Computed values

r2SCAN+rVV10 predicts that a surface O atom (bonded to H and 2 Al, and to W of the adsorbate; donating an H bond to O; 1.3 Å below the adsorbate-free surface's top heavy atom) beside intact adsorbed W(NtBu)2(NMe2)2 on OH-terminated amorphous Al2O3 (7.2 OH nm⁻²) (adsorbed at an areal density of 0.45/nm²) (remark: one small patch, and a learned potential made the glass; the surface is metastable, as it has a lower form; at best metastable, as a reacted form is lower) has an O-H bond distance of 1.01 Å, a minimum O–Al bond length of 1.91 Å, a largest bonded O–Al distance of 1.95 Å, an O–W bond length to the adsorbate of 2.39 Å and a donated H-bond length (H···O) of 1.64 Å.
r2SCAN+rVV10 predicts that a surface O atom (bonded to H and 3 Y; 0.2 Å above the adsorbate-free surface's top heavy atom) beside reacted hexafluoroacetylacetone (enol) (split into C5HF6O2 (on Y) and H (on O)) on bare bixbyite Y2O3(111) (coverage 0.52 per nm²) (remark: other products may be lower) has an O-H bond distance of 0.96 Å, a minimum O–Y bond length of 2.40 Å and a largest bonded O–Y distance of 2.41 Å.
r2SCAN+rVV10 predicts that an O atom (in a molecule with no bond to the surface; bonded to H and C; accepting an H bond from N, donating an H bond to N) of intact adsorbed acetic acid on amorphous Si3N4 surface with 4.3 NH2 and 4.3 NH groups per nm² (adsorbed at an areal density of 0.86/nm²) (remark: one small patch, and a learned potential made the glass; the surface is metastable, as it has a lower form) has an O-H bond distance of 1.05 Å, an O-C bond distance of 1.32 Å, a H···A contact length of the accepted hydrogen bond (D = N) of 2.23 Å, a donated H-bond length (H···N) of 1.56 Å and a Δz above the uppermost heavy atom of the adsorbate-free surface of 0.0 Å.
r2SCAN+rVV10 predicts that a surface O atom (bonded to H and Si, and to Hf of the adsorbate; level with the adsorbate-free surface's top heavy atom) beside the adsorbed product of the step O-Hf(NEt2)3* + H2S → O-Hf(NEt2)2(SH)* + HNEt2 (earlier: Hf(NEt2)4 binds at O-H and loses NEt2 as HNEt2) on silanol-terminated SiO2 (α-cristobalite, (101) face) with 4.9 single ≡Si–OH sites per nm² (adsorbed at an areal density of 0.61/nm²) (remark: the product may have lower forms) has an O-H bond distance of 0.97 Å, an O-Si bond distance of 1.65 Å and an O–Hf bond length to the adsorbate of 2.47 Å.